DFT results

When monoclinic Ba4Cd2BiAs3 (Cm) is calculated with DFT (PBEsol), the shear modulus (Hill average) is 20.66 GPa, the Young's modulus (Hill average) is 52.36 GPa, the highest zone-centre vibration of the computed cell is 162.4 cm⁻¹, the energy of mixing from Ba2CdBi2 and Ba2CdAs2 in the Cmc21 structure is 6.531 meV/atom, the Poisson's ratio (Hill average) is 0.267 and the longitudinal speed of sound in a polycrystal is 3.277 km/s.